DFT results

compound	space group	method	result
Rb3Ag2MgBr9	P-3m1	r2SCAN+rVV10	shortest Mg–Br distance 2.64 Å; shortest Ag–Br distance 2.65 Å; shortest Rb–Br distance 3.73 Å
Cu1 Ni1 Rh1 Ti1	Pmmm	r²SCAN	shortest Ni–Cu distance 2.54 Å; shortest Ti–Rh distance 2.54 Å
Al1 Pd1 Zn1	I4mm	r²SCAN	shortest Pd–Al distance 2.61 Å; shortest Pd–Zn distance 2.66 Å
Cr3 Mn2 N1	P41	r²SCAN	shortest Cr–N distance 2.01 Å; distance between nearest manganese atoms 2.41 Å
As4 La2 Pt1 Rh3	P-4m2	r²SCAN	shortest Rh–As distance 2.45 Å; shortest Pt–As distance 2.58 Å; shortest La–As distance 3.27 Å
potarite (PdHg)	-	r²SCAN	shortest Pd–Hg distance 2.86 Å
Ag5 In1 Mg7	Imm2	r²SCAN	shortest Mg–Ag distance 2.71 Å; shortest Mg–In distance 3.02 Å
Cl2 Fr2 Hg1 I2	P21/m	r2SCAN+rVV10	shortest Hg–Cl distance 2.61 Å; shortest Hg–I distance 2.74 Å; shortest Fr–Cl distance 3.50 Å
KNaAuP	P21/m	r2SCAN+rVV10	shortest Au–P distance 2.41 Å; shortest Na–P distance 2.96 Å; shortest K–P distance 3.19 Å
Cl4 Pb1 Pd1	I-4m2	r2SCAN+rVV10	shortest Pd–Cl distance 2.31 Å; shortest Pb–Cl distance 3.00 Å
Cl8 Ge2 Sn1 Zn1	P-1	r2SCAN+rVV10	shortest Ge–Cl distance 2.34 Å; shortest Zn–Cl distance 2.34 Å; shortest Sn–Cl distance 2.80 Å
In7 Y1	Fm-3m	r²SCAN	distance between nearest indium atoms 3.31 Å; shortest Y–In distance 3.31 Å
Ag4 O8 Pd3 Zn1	C2/m	r²SCAN	shortest Pd–O distance 2.03 Å; shortest Ag–O distance 2.05 Å; shortest Zn–O distance 2.11 Å
CaFeSbO5	C2/c	r2SCAN+U	shortest Fe–O distance 1.87 Å; shortest Sb–O distance 1.97 Å; shortest Ca–O distance 2.34 Å
Pd3 Pt3 Rh2	Pmmm	r²SCAN	distance between nearest palladium atoms 2.75 Å; shortest Pd–Pt distance 2.75 Å; shortest Rh–Pt distance 2.75 Å
YNiHf2N4	Cmcm	r²SCAN	shortest Ni–N distance 1.95 Å; shortest Hf–N distance 2.15 Å; shortest Y–N distance 2.33 Å